First-principles data

r2SCAN+rVV10 run on SiO2(0001) (α-quartz, 9.7 geminal SiOH/nm²), etch step (*O)2Si(OH)2 + H3PO4(g) → (*O)Si(OH)2(OPO(OH)2) + *OH (H3PO4 breaking the Si-O back bond), 1.44 nm² cell (remark: this method missed its lab check on barriers) finished: intrinsic activation barrier (referenced to the adsorbed reactants) = 1.80 eV, transition-state energy minus the sum of the isolated reactant energies = 0.77 eV, reverse barrier = 0.75 eV
PBEsol on rescaled r2SCAN geometries run on Ag (space group Fm-3m), isolated 3.05 nm thick (110) slab, 21 atomic layers (remark: not checked against measurements) finished: formation energy per atom relative to the parent bulk crystal at 0 K = 0.081 eV/atom, excess energy normalized by the nominal surface area at 0 K = 1.18 J m-2
G0W0 from r2SCAN + r2SCAN relaxation energies run on GaAs (gallium arsenide), Bi at the Ga position (remark: spin-orbit coupling matters here, and is left out; not converged with the cell's size; not checked against measurements) finished: donor level (+1/0) above E_v = 0.87 eV
r2SCAN+rVV10 run on a 4-atom Cu cluster on Ru(0001), lowest flat-lying form finished: shortest Cu-Cu distance in the cluster = 2.48 Å, shortest distance to a surface Ru atom = 2.47 Å, sum of the Bader charges of the cluster atoms = 0.13 e, net spin magnetization of the cluster by Hirshfeld partitioning = 0.0 μB, adhesion energy relative to the free cluster frozen in its supported geometry (positive = bound) = 9.27 eV
RPBE on r2SCAN geometries run on Ti (space group P63/mmc), interstitial Mn (remark: not checked against measurements) finished: solution energy of Mn relative to bulk Mn = 1.36 eV
PBEsol run on Ni (space group Fm-3m), solute Cd on the (100) surface, unreconstructed, with the step along [011], on the vicinal (9 -1 1) surface with terraces 11.0 Å wide, one Cd per 7.3 Å of step, with Cd in place of a top-layer Ni atom at the step's foot (remark: converged only to about 0.04 eV) finished: work function change relative to the clean surface = -0.03 eV
r²SCAN run on TaAs (tantalum arsenide) (space group I4_1md), free-standing [100] nanowire (d = 0.8 nm), 10 atoms per repeat, as Ta5As5 (remark: not checked against measurements) finished: formation energy per atom relative to the parent bulk crystal at 0 K = 0.863 eV/atom, excess energy normalized by the nominal surface area at 0 K = 1.59 J m-2
HSE06 on r2SCAN geometries run on amorphous multicomponent oxide with In, Ga and Zn cations in a mole ratio of 2:1:1, O atom (bonded to 2 In and 1 Ga; 3.15 Å from the defect) at an O vacancy holding one H (charge -1; as H on metal; the missing O was bonded to 3 In and 1 Zn; nearest metals Zn at 1.9 Å, In at 2.2 Å, In at 2.2 Å, In at 2.8 Å and Zn at 3.5 Å) (remark: such values missed their lab check; a learned potential made the glass; it may ionize in a larger cell; metals trap two of the electrons, and in HSE06 such forms are almost never as stable as charge +1) finished: ¹⁷O NMR quadrupolar coupling parameter C_Q = 5.28 MHz
ωB97M-V/C-PCM//B3LYP-D4 run on aqueous oxidation of the Si-Si bond of SiH(OSiH3)(SiH3)-SiH3 (a cluster model of silicon's native oxide) by peracetic acid, 3 further explicit waters, etchant at 1 mol/L, multistep oxidation (remark: this method missed its lab check) finished: Gibbs free energy of the reactant complex relative to the separated reactants at 25 °C = 34.6 kJ/mol, ΔG_TS1 vs. isolated reactants (Si–O bond making plus 2 H transfers, T = 25 °C) = 78.0 kJ/mol, Gibbs energy of the addition intermediate at 25 °C measured from the isolated reactants = 69.7 kJ/mol, Gibbs energy at 25 °C of the 2nd TS (forming bond Si–O, breaking bonds Si–Si and O–O) minus that of the separated reactants = 103.4 kJ/mol, G_rel of the product complex (25 °C, reference: infinitely separated reactants) = -502.2 kJ/mol
HSE06 run on rhombohedral BaTiO3, Fe at the Ba position finished: nearest-neighbour Fe–O distance, charge state -2 = 2.04 Å, Fe displacement from the ideal lattice site, charge state -2 = 1.16 Å
LAK on r2SCAN geometries run on a-GaZnO (Ga:Zn = 5:1), Ga atom (bonded to 5 O; 3.98 Å from the defect) at interstitial H (charge -1; as a hydroxyl; nearest metals Ga at 2.4 Å, Ga at 2.4 Å, Zn at 2.9 Å, Ga at 2.9 Å and Ga at 3.3 Å) (remark: such values missed their lab check; a learned potential made the glass; metals trap two of the electrons, and in HSE06 such forms are almost never as stable as charge +1) finished: quadrupole interaction constant C_Q of the ⁷¹Ga nucleus = -17.2 MHz
harmonic transition-state theory on rev-vdW-DF2 run on splitting of surface-bound BO into adsorbed boron and oxygen atoms on Mo(321) (remark: this method missed its lab check on barriers) finished: lg(k_fwd/s⁻¹) at 200 °C = 3.7, lg(k_fwd/s⁻¹) at 300 °C = 5.2, lg(k_fwd/s⁻¹) at 400 °C = 6.4, log10 of the reverse rate coefficient in s⁻¹ per surface site at 300 °C, for unit coverages of the reacting species = 5.9
r2SCAN+rVV10 + harmonic transition-state theory on rescaled rev-vdW-DF2 geometries and vibrations run on inward hydrogen diffusion at WSi2(112) (tetragonal phase, Si-terminated), the most weakly bound atom of an adsorbed layer of 9.7 H atoms/nm² (8 per cell), with the others left on the surface, from its most stable site on the surface to that up to 2.15 Å deep, no tunneling (remark: not checked against measurements) finished: log₁₀[k(200 °C)/s⁻¹] = -5.9, log₁₀[k(300 °C)/s⁻¹] = -2.6, log₁₀[k(400 °C)/s⁻¹] = -0.3
RPBE//rev-vdW-DF2 run on PdF3 (palladium fluoride) (space group R-3c) (remark: not checked against measurements; counts from a falsely ferromagnetic state of an element; open d shells are described poorly without a U) finished: ΔH_f(298 K) from Pd(s) and F2(g, 1 bar), harmonic approximation = -1.148 eV/atom
transition-state theory on rev-vdW-DF2//r2SCAN+rVV10 run on clean W(110) surface, reaction [C2H5O]* + Ru(tmm)(CO)3 → [C2H5O]Ru(tmm)(CO)2* + CO (Ru(tmm)(CO)3 = tricarbonyl(trimethylenemethane)ruthenium) at a full inhibitor layer of ethanol (bound by EtOH → C2H5O* + ½ H2; 6.7 per nm²), less one molecule per cell,, 1.48 nm² cell, gas at 10 Pa (remark: not checked against measurements; from a constrained structure, not a true saddle; the reference layer relaxed to a lower form; with estimated vibrations) finished: log10 of the surface reaction rate constant relative to the adsorbed state, k in s⁻¹, T = 250 °C = -29.3
PBEsol (partly with r2SCAN force constants) + T-matrix and Boltzmann transport run on zinc-blende Ge0.5Si0.5, Zr at the Si position, ordered model, neutral, Zr relaxed off the site, 1e20 defects/cm³ (remark: the same calculation in r2SCAN missed its lab check; from a small supercell, whose images affect the defect strongly; the real, disordered material conducts heat much less well) finished: mode-averaged phonon scattering rate at 0.5 THz due solely to defect-induced mass disorder = 0.0094 ns⁻¹, mode-averaged phonon scattering rate at 1 THz due solely to defect-induced mass disorder = 0.18 ns⁻¹, mode-averaged phonon scattering rate at 1.5 THz due solely to defect-induced mass disorder = 1.4 ns⁻¹, mode-averaged phonon scattering rate at 2 THz due solely to defect-induced mass disorder = 14 ns⁻¹, mode-averaged phonon scattering rate at 3 THz due solely to defect-induced mass disorder = 23 ns⁻¹, mode-averaged phonon scattering rate at 4 THz due solely to defect-induced mass disorder = 16 ns⁻¹